First-principles data

HgCdS2 (P-4m2), neutral mercury-on-sulfur antisite (Hg(S)), 32-atom cell, from the pure elements
functional: r2SCAN
defect formation energy: 2.99 eV

(100)-oriented gamma-Ni3Mo surface, 4.1 Å film
functional: PBE
density of states within about 0.2 eV of the Fermi level: 0.798 states/eV per atom

AgSe, thin (110)-oriented layer, about 10 Å thick, with Te for the outermost Se
functional: PBEsol
density of states within about 0.2 eV of the Fermi level: 0.843 states/eV per atom

(110)-oriented zinc-blende SnC surface (F-43m), 7.1 Å film, hydrogen-capped
functional: PBE
computed smallest direct gap: 2.298 eV